Computed values

1. the reaction Ir(CH2CHCH2)* → Ir* + CH2CHCH2* on Ir(211): RPBE//rev-vdW-DF2 Ea from the adsorbed reactant 1.24 eV